When the gas-phase ion-pair formation e⁻ + GaMeF → GaMe⁺ + F⁻ + e⁻ is calculated with PBE0-D3(BJ)//ωB97X-D3(BJ) (remark: not checked against measurements), the thermochemical threshold energy at 0 K is 8.51 eV.